{"compound": "Mg2InGa4", "space_group": "I4/mmm", "system": "(110) surface", "method": "r2SCAN", "specific surface energy [J/m^2]": 0.86}
{"compound": "KVCl6", "space_group": "C2/c", "method": "r2SCAN", "magnetic moment [μB/atom]": 0.00}
{"compound": "CaGa₄NaP₄", "space_group": "P3̄m1", "method": "PBEsol", "volumetric mass density [g/cm3]": 3.75, "E_hull (compound itself excluded from the hull) [meV per atom]": 40, "electronic density of states at the Fermi level N(EF) [per eV per atom]": 0.24}
{"compound": "KLiMgPSb (100)", "space_group": "P4/nmm", "method": "r²SCAN+rVV10", "specific surface energy [J/m^2]": 0.61}
{"compound": "O₄Sn₂Ti", "space_group": "P4₂/mbc", "method": "r²SCAN+rVV10", "volumetric mass density [g/cm3]": 5.47, "atomization energy per atom [eV per atom]": 5.58}
{"compound": "GdTiMoO6", "space_group": "P21/c", "method": "r²SCAN+U", "minimum optical phonon frequency at q = 0 [cm-1]": 65}
{"compound": "Li2Cu", "space_group": "Fmmm", "system": "spin-orbit: if heavy", "method": "anisotropic Eliashberg theory in r²SCAN", "Tc (anisotropic Eliashberg, r2SCAN, any SOC correction included) [K]": 0.0}
{"compound": "B₄CScTi₂ (101̄7)", "space_group": "R3̄m", "method": "r2SCAN", "specific surface energy [J/m^2]": 3.08}